gas-phase ion-pair formation e⁻ + Mo(NtBu)2(NH2) → Mo(NtBu)(NH2)⁻ + NtBu⁺ (rearranged) + e⁻; PBE0-D3(BJ)//ωB97X-D3(BJ) (remark: not checked against measurements); reaction threshold energy from thermochemistry at 0 K 9.91 eV
amorphous InGaZnO<sub>4</sub> (a-InGaZnO<sub>4</sub>), H atom (neighbours In at 1.89 Å (which has 4 O), In at 1.98 Å (5 O); nearest O at 2.57 and 2.62 Å) at interstitial H (charge -1; as H on metal; nearest metals In at 1.9 Å, In at 2.0 Å, Ga at 3.2 Å, Ga at 3.3 Å and Ga at 3.4 Å); DFT-r2SCAN (remark: such values missed their lab check, which had only other elements; a learned potential made the glass; usually not the lowest form at this charge; includes a lasting rearrangement of the glass); ²H QCC (C_Q) 0.060 MHz; asymmetry η<sub>Q</sub> of the quadrupole coupling tensor 0.17
the gas-phase reaction AlMe2(NHtBu) → AlMe2(NH2) + Me2C=CH2; r2SCAN-D4//PBE0-D3(BJ) (remark: not checked against measurements); enthalpy of reaction at 298 K 56.5 kJ mol⁻¹
amorphous TiO<sub>2</sub> with 4.1 OH per 100 Å² of surface, reaction Hf(OtBu)4 → Hf(OtBu)3* + OtBu* (Hf(OtBu)4 = tetrakis(tert-butoxo)hafnium), 1.46 nm² cell, gas at 10 Pa; transition-state theory on rev-vdW-DF2//r2SCAN+rVV10 (remark: this method missed its lab check on sticking probabilities; crowded by its periodic images; one patch of a glass that a learned potential made); decadic logarithm of the rate coefficient in s⁻¹ for reaction out of the adsorbed state at 250 °C 10.1